Simulation summary

When LiRuO3 in R3c is calculated with PBEsol+DMFT, the largest local d moment surviving at long times in the paramagnet is 0.801 Bohr magnetons, the largest instantaneous d-shell moment m_inst is 1.857 Bohr magnetons and the ratio of the quasiparticle effective mass to the band mass is 1.804.